Computed values

compound  symmetry  system  functional  remark  result
tetragonal Ca3Cu2O4Cl2  I4/mmm, tetragonal  +0.5% biaxial strain in the (001) plane  PBE  -  E_strained − E_unstrained 0.504 meV per atom; half-trace of the in-plane stress tensor (compression negative) 1.169 GPa
orthorhombic NdLaCo10  Pmmm, orthorhombic  -1.5% biaxial strain in the (100) plane  MACE-MPA-0 (machine-learned potential)  -  E_strained − E_unstrained 3.454 meV per atom; half-trace of the in-plane stress tensor (compression negative) -2.647 GPa
In5GaSe5S  P3m1  +3% uniaxial strain along [1-100], other dimensions held  SevenNet-l3i5+D3(BJ) (machine-learned potential)  -  E_strained − E_unstrained 5.028 meV per atom; stress along the uniaxial loading direction (positive for tension) 1.877 GPa
tetragonal Ba2TiSnO6  P4/mmm, tetragonal  -0.75% biaxial strain in the (110) plane  PET-MAD-S 1.6+D3(BJ) (machine-learned potential)  -  E_strained − E_unstrained 1.712 meV per atom; half-trace of the in-plane stress tensor (compression negative) -2.772 GPa
In6Te2Se3S  Cm  -4.5% biaxial strain in the (010) plane  PBE+D3(BJ)  -  E_strained − E_unstrained 21.84 meV per atom; half-trace of the in-plane stress tensor (compression negative) -2.597 GPa
WMoS2Se2  Pm  +1% biaxial strain in the (001) plane  GFN1-xTB (tight binding)  doubtful: it relaxed to a cell whose proportions differ from the given one's by over 8%  E_strained − E_unstrained 2.160 meV per atom; half-trace of the in-plane stress tensor (compression negative) 1.854 GPa
PdAuPb4  I422  +2.4% biaxial strain in the (001) plane  PBE  doubtful  E_strained − E_unstrained 6.111 meV per atom
WMo  P2/m  +3% biaxial strain in the (001) plane, other dimensions held  EAM (force field)  -  E_strained − E_unstrained 54.73 meV per atom; half-trace of the in-plane stress tensor (compression negative) 17.19 GPa
orthorhombic ordered Ga0.5Al0.5N  Pmn2_1, orthorhombic  -1.2% uniaxial strain along [100]  PET-OMat-S (machine-learned potential)  -  E_strained − E_unstrained 1.632 meV per atom; stress along the uniaxial loading direction (positive for tension) -3.868 GPa
hexagonal InGaSSe  P-6m2, hexagonal  +1.5% biaxial strain in the (0001) plane, other dimensions held  PET-OMAD-S+D3(BJ) (machine-learned potential)  -  E_strained − E_unstrained 3.672 meV per atom; half-trace of the in-plane stress tensor (compression negative) 1.601 GPa
PdAuAg2  Pmm2  -3% biaxial strain in the (001) plane, other dimensions held  PBEsol  -  E_strained − E_unstrained 34.91 meV per atom; half-trace of the in-plane stress tensor (compression negative) -12.52 GPa
Sn3GeSi2N8  Pm  -3.6% biaxial strain in the (001) plane  PET-MAD-S 1.6 (machine-learned potential)  -  E_strained − E_unstrained 22.19 meV per atom; half-trace of the in-plane stress tensor (compression negative) -7.832 GPa
monoclinic HfWO5  Pm, monoclinic  +1.5% uniaxial strain along [100]  PBE  -  E_strained − E_unstrained 1.166 meV per atom; stress along the uniaxial loading direction (positive for tension) 1.896 GPa
PtSSe  -  sheet, +3% biaxial strain in its plane  PBEsol  -  E_strained − E_unstrained 20.95 meV per atom; mean normal membrane stress (tension positive) 2.870 N/m
cubic CsKSnCl6  F-43m, cubic  -2.4% uniaxial strain along [001]  PBE  -  E_strained − E_unstrained 0.581 meV per atom; stress along the uniaxial loading direction (positive for tension) -0.236 GPa
tetragonal NiCu3Al4  P4/mmm, tetragonal  +1.5% biaxial strain in the (110) plane  PET-OMat-S (machine-learned potential)  -  E_strained − E_unstrained 3.738 meV per atom; half-trace of the in-plane stress tensor (compression negative) 3.044 GPa